First-principles data

## amorphous InGaZnO4 of low density (5.24 g/cm³), H atom (of a hydroxyl; nearest O at 0.972 and 2.24 Å; its O has Ga at 1.88 Å (which has 4 O), Zn at 2.17 Å (4 O)) at interstitial H (charge +1; as a hydroxyl; nearest metals Ga at 2.4 Å, Zn at 2.7 Å, Zn at 2.9 Å, Zn at 2.9 Å and Ga at 3.1 Å)
LAK on r²SCAN geometries results
remark: such values missed their lab check, which had only other elements; a learned potential made the glass
²H C_Q: 0.280 MHz
asymmetry parameter η of the electric field gradient tensor: 0.07